La6Ni2Al in Immm; r2SCAN meta-GGA; average volume of lanthanum atoms by Bader partitioning: 29.5 Å^3; average volume of nickel atoms by Bader partitioning: 24.1 Å^3; average volume of aluminum atoms by Bader partitioning: 36.0 Å^3
K2InNpBr6 in P2_1/c; r²SCAN+U; average volume of potassium atoms by Bader partitioning: 23.4 Å^3; average volume of indium atoms by Bader partitioning: 32.0 Å^3; average volume of neptunium atoms by Bader partitioning: 22.2 Å^3; average volume of bromine atoms by Bader partitioning: 44.7 Å^3